When an O atom (bonded to 3 Ga; 3.21 Å from the defect) at an O vacancy with one H 2.5 Å away (charge -1; as H on metal; the missing O was bonded to 2 In, 1 Ga and 1 Zn; the metals nearest to the vacant site are In at 1.8 Å, In at 1.9 Å, Ga at 2.3 Å, Zn at 2.5 Å and Zn at 3.7 Å) in non-crystalline In–Ga–Zn oxide with [In]:[Ga]:[Zn] = 1:3:2 is calculated with r²SCAN (remark: such values missed their lab check; a learned potential made the glass; metals trap two of the electrons, and in HSE06 such forms are almost never as stable as charge +1), the quadrupole coupling C_Q of ¹⁷O is 5.39 MHz and the field-gradient asymmetry η is 0.12.
We ran LAK on r2SCAN geometries on an O atom (bonded to 1 Ga and 2 Zn; 3.50 Å from the defect) at interstitial H (charge -1; as a hydroxyl; nearest metals In at 2.6 Å, In at 2.6 Å, Ga at 2.7 Å, Ga at 2.8 Å and Ga at 3.0 Å) in non-crystalline In–Ga–Zn oxide with [In]:[Ga]:[Zn] = 1:2:1 (remark: such values missed their lab check; a learned potential made the glass; metals trap two of the electrons, and in HSE06 such forms are almost never as stable as charge +1; includes a lasting rearrangement of the glass) and found that its quadrupole coupling C_Q of ¹⁷O is 4.16 MHz.
We ran HSE06 on r2SCAN geometries on an O atom (bonded to 4 Zn; 3.90 Å from the defect) at interstitial H (charge -1; as H on metal; nearest metals Zn at 1.7 Å, Zn at 1.7 Å, Zn at 2.6 Å, Zn at 2.7 Å and Zn at 2.9 Å) in amorphous In-Zn oxide (In:Zn = 1:2) (remark: such values missed their lab check; a learned potential made the glass; usually not the lowest form at this charge; includes a lasting rearrangement of the glass) and found that its quadrupole coupling C_Q of ¹⁷O is 1.11 MHz.
We ran r²SCAN on an O atom (bonded to 4 In; 2.73 Å from the defect) at an O vacancy holding one H (charge +1; as H on metal; the missing O was bonded to 3 In and 1 Zn; nearest metals In at 2.1 Å, In at 2.2 Å, In at 2.6 Å, Zn at 3.3 Å and In at 3.4 Å) in amorphous InZnO_x (In/Zn = 5/1) (remark: such values missed their lab check; a learned potential made the glass) and found that its quadrupole coupling C_Q of ¹⁷O is 1.78 MHz and its field-gradient asymmetry η is 0.24.